First-principles data

| Formula | Space group | Case | Functional | Remark | Result |
|---|---|---|---|---|---|
| ordered Zr0.4Ti0.6C | Immm | Ta-for-Ti substitution (TaTi) (site 2 of 2), 1 in every 15 substituted | BEEF-vdW | - | density of states within about 0.4 eV of the Fermi level 0.178 states/eV per atom |
| Sc2FeS4 | I4_1/amd | neutral Li interstitial (Li(i)), 28-atom host supercell, chemical potentials taken from the elemental phases | PBEsol | - | formation energy -1.97 eV |
| Ga2SnTe (110) surface | I-42d | slab thickness = 10.9 Å | HSE06 | doubtful: it includes the strain energy of another functional's geometry | surface energy 0.46 J/m2 |
| Na2ZrF6 | P-31m | neutral Na self-interstitial (Na(i)), 27-atom supercell | LDA | - | net spin moment of the cell 0.988 μB; largest spin moment on one atom 0.241 μB |